Calculated properties

According to r²SCAN, Be2Zn4S5Se (P3m1) has a crystal density of 3.907 g/cm³, an average nearest-neighbor distance of 2.232 Å, a unit-cell edge length a of 3.721 Å, a c-axis lattice parameter of 18.39 Å and a Be-site bond length averaged over the 4 nearest neighbours of 2.203 Å.
According to GGA-PBEsol, orthorhombic MoCo2 (Immm, No. 71) ((001)-plane biaxial strain: +1%) has a mean atomic volume of 11.9 Å³ per atom.
According to r²SCAN, Rb4Au4Se3S (Imm2) has a theoretical electronic band gap of 2.19 eV.
According to r²SCAN, rhombohedral CsTlPb2Cl6 (R3, No. 146) has a reciprocal of the direction-averaged inverse hole effective mass of 0.394 m_0.